DFT results

LDA run on K2PtCl6-type rubidium hafnium chloride finished: computed smallest direct gap = 3.885 eV
GW (G0W0 from PBE) run on rutile TiO2 in P42/mnm, at 6 GPa finished: computed smallest direct gap = 3.221 eV [observed: TiO2 (rutile, P42/mnm) at ambient pressure: smallest direct gap 3.2 eV]
PBE run on InGa₂P₃ in No. 44, under biaxial strain of +2% in the (001) plane, other dimensions fixed finished: computed smallest direct gap = 1.046 eV
r2SCAN run on cadmium sulphide (CdS), atomically thin sheet finished: computed smallest direct gap = 2.802 eV
HSE03 run on silicon (Si) finished: computed smallest direct gap = 3.156 eV [observed: smallest direct gap 3.4 eV (diamond, approximate)]
GW (G0W0 from PBE) run on NaClF₂ in No. 166 finished: computed smallest direct gap = 7.244 eV
HSE06@PBE run on calcium orthostannate (Ca₂SnO₄) in No. 55, using the Ca₂PbO₄ cell parameters finished: computed smallest direct gap = 4.116 eV [observed: unstrained Ca2SnO4 (Pbam): band gap 5.05 eV]
PBE run on Al3ScN4 in P-43m finished: computed smallest direct gap = 3.678 eV
HSE06@PBE run on ordered WSe₀.₂₅Te₁.₇₅ in No. 156, uniaxially strained by -3% along [11̄00] finished: computed smallest direct gap = 1.193 eV
LDA run on SrSnF4 in P4/nmm finished: computed smallest direct gap = 3.527 eV
rev-vdW-DF2 run on potassium metagermanate (K₂GeO₃) in No. 15 finished: computed smallest direct gap = 2.500 eV
PBEsol0 run on Sr2ZrPbO6 in Amm2 finished: computed smallest direct gap = 3.388 eV
GW (G0W0 from PBE) run on vacancy-ordered double perovskite rubidium hexabromostannate in No. 225, at 4 gigapascals finished: computed smallest direct gap = 2.297 eV
PBE run on BaAl₂ZrO₆ in No. 123, at 5 gigapascals finished: computed smallest direct gap = 2.165 eV
PBEsol run on stephanite (Ag₅SbS₄), -1% biaxial strain parallel to (010) finished: computed smallest direct gap = 0.616 eV [observed: unstrained Ag5SbS4 (stephanite, Cmc21): band gap 1.6 eV]
HSE06@PBE run on AuAgI₂ in No. 160 finished: computed smallest direct gap = 1.142 eV